orthorhombic lanthanum yttrium sulfide LaY$_4$S$_6$ in Cmcm | r2SCAN | mean La Bader volume 21.2 Å3 | mean Y Bader volume 15.1 Å3 | mean S Bader volume 28.3 Å3
Sc4GeSe2 in Cmcm | r2SCAN | PDOS(E$_F$) of scandium 3d orbitals per eV per atom of Sc 0.98 | PDOS(E$_F$) of germanium 4s orbitals per eV per atom of Ge 0.006 | PDOS(E$_F$) of germanium 4p orbitals per eV per atom of Ge 0.073 | PDOS(E$_F$) of selenium 4p orbitals per eV per atom of Se 0.052
LaRuPF in P4/nmm | r2SCAN | d(log moment)/d(log volume) 2.04 | bulk modulus of elasticity 128 GPa
tetragonal barium platinum gold antimonide Ba$_2$PtAu$_3$Sb$_4$ in P$\bar{4}$m2 | r²SCAN+rVV10 | perceptual lightness L* 75 | CIELAB a* (+ red, − green) 0.00 | b* value 1 | C* (CIELAB color) 1
HfPt5As in P4/mmm | r2SCAN | bulk modulus K 205 GPa
monoclinic SrNiBi$_2$ intermetallic in C2/m | r²SCAN+rVV10 | size of the Ni NMR quadrupolar coupling C$_Q$ 7.82 MHz | maximum nickel nuclear quadrupole resonance (NQR) frequency 3.92 MHz
C4H10CaN2O10 in C2/c | r²SCAN+rVV10 | C 2p orbital occupancy per atom 2.6 | occupied C 2p band center relative to the valence band maximum -4.71 eV | O 2p orbital occupancy per atom 4.6 | occupied O 2p band center relative to the valence band maximum -3.26 eV | N 2p orbital occupancy per atom 1.8 | occupied N 2p band center relative to the valence band maximum -7.73 eV
orthorhombic copper titanium tin sulfide CuTiSnS$_4$ in Imma | r2SCAN | N(E$_F$) with SOC 0.29 per eV per atom
orthorhombic Cs$_2$CrBr$_2$Cl$_2$ in Cmce | r²SCAN+U+rVV10 | V$_{zz}$ at the Cl nucleus 10.4 ×10²¹ V/m² | chlorine electric field gradient (EFG) asymmetry parameter 0.19 | size of the Cl NMR quadrupolar coupling C$_Q$ 20.5 MHz | maximum chlorine nuclear quadrupole resonance (NQR) frequency 10.3 MHz
Ba2Ag6ZnSn in R-3m | r2SCAN | free-carrier plasma frequency 3.17 eV | root-mean-square Fermi velocity 5.55 ×10⁵ m/s | ρ$_0$ × λ 28.7 ×10⁻¹⁶ Ω m² | smallest principal plasma frequency 3.08 eV | Drude plasma energy (maximum over directions) 3.35 eV | figure of merit ρλ along the optimal transport axis 27.2 ×10⁻¹⁶ Ω m²
Pr2CoPtO6 in P21/c | r²SCAN+U | T$_N$ (without 4f moments) 7.5 K | magnetic ordering temperature in the mean-field approximation with 4f moments omitted 11 K | Weiss temperature neglecting the 4f magnetic moments -2.5 K | bandwidth of spin-wave excitations 2.7 meV | max. magnon speed 1.2 km s⁻¹ | magnon velocity (minimum) 0.40 km s⁻¹
monoclinic La$_2$NiZn intermetallic in P2$_1$/m | r2SCAN | size of the Zn NMR quadrupolar coupling C$_Q$ 20.2 MHz | maximum zinc nuclear quadrupole resonance (NQR) frequency 5.74 MHz